Within DFT-r2SCAN, a Ga atom (bonded to 4 O; 2.11 Å from the defect) at an O vacancy holding one H (charge -1; as H on metal; the missing O was bonded to 1 In, 2 Ga and 1 Zn; nearest metals Ga at 1.8 Å, Ga at 2.1 Å, In at 2.3 Å, Zn at 2.4 Å and In at 3.7 Å) in InGaZnO₄ (amorphous) (remark: not checked against measurements; a learned potential made the glass; metals trap two of the electrons, and in HSE06 such forms are almost never as stable as charge +1; without the cell's charged background, about 0.2 eV higher per unit of positive charge; with the core hole its sign may differ) is found to have an initial-state Ga 1s binding-energy shift (relative to its element's mean in the defect-free film) of 0.71 eV and an initial-state Ga 1s binding-energy shift (relative to the same atom without the defect) of 0.33 eV. A Ga atom (bonded to 5 O; 2.67 Å from the defect) at interstitial H (charge -1; as a hydroxyl; nearest metals Ga at 2.5 Å, Ga at 2.6 Å, Ga at 2.6 Å, Ga at 2.7 Å and Ga at 3.0 Å) in Ga₂O₃ (amorphous) was studied in DFT-r2SCAN (remark: not checked against measurements; a learned potential made the glass; metals trap two of the electrons, and in HSE06 such forms are almost never as stable as charge +1; without the cell's charged background, about 0.2 eV higher per unit of positive charge; with the core hole its sign may differ), where its initial-state Ga 1s binding-energy shift (relative to its element's mean in the defect-free film) equals -0.51 eV and its initial-state Ga 1s binding-energy shift (relative to the same atom without the defect) equals -0.59 eV.